Crystal & Space group & Case & Theory & Remark & Result \\
\hline
gas-phase oxidative addition Pt(CH3)2(cod) + HF → PtH(CH3)2(cod)F & - & cod: 1,5-cyclooctadiene & ωB97M-V//ωB97X-D3(BJ) & - & Eckart tunneling factor at the highest transition state (100 °C) 2.5; Eckart tunneling factor at the highest transition state (200 °C) 1.7; Eckart tunneling factor at the highest transition state (300 °C) 1.4; Eckart tunneling factor at the highest transition state (400 °C) 1.3 \\
gallium dangling bond back-bonded to three nitrogen atoms near the interface of SiO$_2$ on polar GaN faces & - & 0.7 Å into the GaN from interface 1, the Ga face, (0001), of GaN against SiO2, total charge 0, reaction: among the atoms of Ga-H + HCl, a step that breaks Ga-H and O-H and forms Ga-Cl and H-H & r2SCAN+rVV10 + transition-state theory with a kT/h prefactor & one path at one site in one model; a more direct path may be much lower; not checked against measurements & log10 of the zero-point-corrected forward rate per second (at 125 °C) 9.0; log10 of the zero-point-corrected forward rate per second (at 400 °C) 10.8; log10 of the zero-point-corrected reverse rate per second (at 125 °C) 6.4; log10 of the zero-point-corrected reverse rate per second (at 400 °C) 9.3 \\
amorphous oxide with a metal composition of In:Ga:Zn = 2:1:2 & - & O atom (bonded to 2 In, 1 Ga and 1 Zn; 3.37 Å from the defect) at an O vacancy (charge +2; the missing O was bonded to 3 In and 1 Zn; nearest metals Zn at 2.0 Å, In at 2.2 Å, In at 2.6 Å, Zn at 2.8 Å and In at 3.2 Å) & r2SCAN & not checked against measurements; a learned potential made the glass; without the cell's charged background, about 0.2 eV higher per unit of positive charge; with the core hole its sign may differ & initial-state O 1s binding-energy shift (relative to its element's mean in the defect-free film) -0.26 eV; initial-state O 1s binding-energy shift (relative to the same atom without the defect) 0.10 eV \\
Ga$_2$O$_3$ with an amorphous structure & - & O atom (bonded to 3 Ga; 3.85 Å from the defect) at an O vacancy holding one H (charge -1; as H on metal; the missing O was bonded to 3 Ga; nearest metals Ga at 1.7 Å, Ga at 1.7 Å, Ga at 2.0 Å, Ga at 3.3 Å and Ga at 3.3 Å) & r2SCAN & such values missed their lab check; a learned potential made the glass; metals trap two of the electrons & quadrupole coupling C_Q of ¹⁷O 5.33 MHz; field-gradient asymmetry η 0.45 \\
platinum dialuminide & Fm$\bar{3}$m & one extra Cl atom, having taken the site of one Pt, which it pushed off & r2SCAN & not checked against measurements & formation energy relative to that of Cl's most stable site (extreme Pt-rich limit, where a native defect costs no energy) 0.00 eV; formation energy relative to that of Cl's most stable site (extreme Al-rich limit, where a native defect costs no energy) 1.36 eV; formation energy relative to that of Cl's most stable site (chemical potentials midway between their two extremes) 0.62 eV \\
HZO & Pc & platinum-for-hafnium substitution (PtHf), polar orthorhombic phase, Hf and Zr in alternate (001) planes, charge -3, spin 1/2, about C1 symmetry, nucleus: O with 2 Zr at 2.08 to 2.13 Å and 1 Hf at 2.14 Å, 2.71 Å from the atom with the most spin & PBEsol on HSE06 geometries & this charge is never the stable one & isotropic ¹⁷O hyperfine coupling a -8.52 MHz; axial ¹⁷O hyperfine coupling b (A∥ = a + 2b) -1.36 MHz; quadrupole coupling eQVzz/h of ¹⁷O -1.16 MHz; net spin on the atom (in its Voronoi cell) 0.013 electrons \\
hydroxylated ($\bar{1}$11) surface of monoclinic HfO$_2$ with 2.3 terminal and 2.3 bridging OH groups per nm² & - & surface Hf atom (bonded to 6 O, and to O of the adsorbate; 1.5 Å below the adsorbate-free surface's top heavy atom) beside the adsorbed product of the step O-MoCl4* + H2O → O-MoCl3(OH)* + HCl (earlier: MoCl5 binds at O-H and loses Cl as HCl), coverage 0.76 per nm² & HSE06 ΔSCF on r2SCAN+rVV10 geometries & its lab check passed, but had no case like this; the product may have lower forms; less sure for a transition metal in a compound & core-level Hf 4f7/2 binding-energy shift (relative to the substrate's own line) 0.33 eV \\
a-In-Zn-O (cation ratio In:Zn = 1:3) & - & Zn atom (bonded to 4 O; 2.93 Å from the defect) at an O vacancy holding one H (charge -1; as H on metal; the missing O was bonded to 1 In and 3 Zn; nearest metals Zn at 1.9 Å, Zn at 2.1 Å, Zn at 2.1 Å, In at 2.2 Å and Zn at 3.1 Å) & HSE06 on r2SCAN geometries & such values missed their lab check; a learned potential made the glass; it may ionize in a larger cell; metals trap two of the electrons, and in HSE06 such forms are almost never as stable as charge +1 & quadrupole coupling C_Q of ⁶⁷Zn 16.6 MHz \\